Formula	Space group	System	Method	Remark	Result
amorphous SiO2 with 4.1 OH per nm²	-	reaction O-[C3H9Si]* + Ir(acac)3 → O-Ir(acac)2* + [C3H9Si]acac (Ir(acac)3 = tris(acetylacetonato)iridium) at a full inhibitor layer of (dimethylamino)trimethylsilane (bound by SiMe3(NMe2) + H* → SiC3H9* + C2H7N; 2.8 per nm²), less one molecule per cell,, 1.45 nm² cell	r²SCAN+rVV10	one patch of a glass that a learned potential made; the slab has a lower form	Bader charge on the reacting Si atom in the transition state 2.98 e; Bader charge on the reacting Ir atom in the transition state 1.60 e
isolated neutral He–Ba diatomic system	-	spin treatment: unrestricted, state: lowest found	scalar-relativistic CCSD(T)	unlike r2SCAN's	N<sub>α</sub> − N<sub>β</sub> at R = 0.1 Å 0.00; N<sub>α</sub> − N<sub>β</sub> at R = 0.2 Å 0.00; N<sub>α</sub> − N<sub>β</sub> at R = 0.25 Å 0.00; N<sub>α</sub> − N<sub>β</sub> at R = 0.3 Å 0.00; N<sub>α</sub> − N<sub>β</sub> at R = 0.7 Å 0.00; N<sub>α</sub> − N<sub>β</sub> at R = 0.8 Å 0.00
gas-phase dissociative electron attachment e⁻ + Cp → C5H4⁻ (SMILES [C]1C=CC=C1) + H	-	parent molecule: cyclopentadienyl radical	B2GP-PLYP-D3(BJ)//ωB97X-D3(BJ)	not checked against measurements	0 K thermochemical limit for the reaction 3.01 eV
adsorbate-free wurtzite-type ZnO(10-10)	-	etch step CH2F2(g) → CH2F (on 1 O and 1 Zn) + F (on 1 Zn) (CH2F2 breaking its C-F bond), lateral cell size: 1.34 nm²	transition-state theory on r²SCAN+rVV10	not checked against measurements	common logarithm of the rate in s⁻¹ per empty site for crossing the barrier from the gas at 1 Torr and 250 °C -5.9; common logarithm of the rate in s⁻¹ per empty site for crossing the barrier from the gas at 1 Torr and 600 °C -2.5; log₁₀ of the surface reaction rate constant k (s⁻¹) from the adsorbed state at 25 °C -11.9; log₁₀ of the surface reaction rate constant k (s⁻¹) from the adsorbed state at 250 °C -1.3; log₁₀ of the surface reaction rate constant k (s⁻¹) from the adsorbed state at 600 °C 4.4
hafnium zirconate	Pc	Hf vacancy defect next to a substitutional W impurity at the Hf site, polar orthorhombic phase, Hf and Zr in alternate (001) planes, charge -2, atom: O with 2 Zr at 2.06 to 2.09 Å and 1 Hf at 2.12 Å, 2.3 Å from the defect	r²SCAN ΔSCF	such values missed their lab check	O 1s BE shift referenced to the same crystallographic site in the pristine host -1.08 eV; O 1s core-level shift with respect to the site-averaged pristine bulk value -0.87 eV; initial-state O 1s binding-energy shift with respect to the corresponding site in the pristine crystal -0.97 eV; final-state relaxation contribution to the O 1s BE shift from the perfect-lattice value at the same site -0.11 eV
a free-standing (001) film of 6 cation layers cut from polar orthorhombic (Pca21) HfO2	-	polar axis c, with 1 × (O replaced by 2 F) on each face per 26 Å² cell, faces named by its polarization as cut	r²SCAN on r²SCAN+rVV10 geometries	not checked against measurements; the film left that phase as it relaxed, and what it became depends on the search; rough, as the bare film leaves this phase	energy of the exchange reaction between the bare film and HF, evolving H<sub>2</sub>O, per O replaced by 2 F (negative if exothermic) -2.575 eV
wurtzite beryllium monoxide	-	Cl interstitial defect	r2SCAN	the guest may have taken a host atom's site	d<sub>NN</sub>(Cl–Be) at q = +1 1.96 Å; d<sub>NN</sub>(Cl–Be) at q = -1 1.88 Å
rock salt ZnO with Cd on 33.3% of the cation sites	-	stress-free, one quasi-random Zn32Cd16O48 cell	r²SCAN+rVV10	this method missed its lab check	energy above the wurtzite phase 85.9 meV per formula unit
the reaction AlH(acac)* → Al(acac)* + H* on Al/Sc-terminated Al3Sc(111)	-	acac: acetylacetonate	r²SCAN+rVV10//rev-vdW-DF2	the same calculation in rev-vdW-DF2 missed its lab check	E<sub>a</sub> from the adsorbed reactant 0.32 eV
formation of CuH(OH)Cl from CuCl and H<sub>2</sub>O by gas-phase oxidative addition	-	-	CCSD(T)//ωB97X-D3(BJ)	the same calculation in ωB97M-V missed its lab check on transition metals' reaction enthalpies; a large T1 diagnostic; a species has a lower, rearranged form; a species is a high-lying triplet, not what would really form	reaction enthalpy ΔH<sub>r</sub> (298 K) 252.8 kJ/mol
H–Si(111) (one H on each surface Si)	-	ordered monolayer of the alkene C20H40 (Si-H* + R-CH=CH2 → Si-CH2CH2R*, R = octadecyl), packing density 5.21 molecules/nm², 2 per supercell	rev-vdW-DF2	this kind of calculation missed its lab check	monolayer height, measured from the uncoated surface's highest atom to the molecules' highest atom with H omitted 20.6 Å
amorphous In-Zn oxide (In:Zn = 2:1)	-	In atom (bonded to 4 O; 3.36 Å from the defect) at interstitial H (charge -1; as H on metal; nearest metals In at 1.9 Å, In at 1.9 Å, In at 3.0 Å, In at 3.1 Å and In at 3.4 Å)	HSE06 on r²SCAN geometries	such values missed their lab check, which had only other elements; a learned potential made the glass; the structure isn't a minimum in HSE06; usually not the lowest form at this charge	nuclear quadrupole interaction constant C_Q(¹¹⁵In) -245 MHz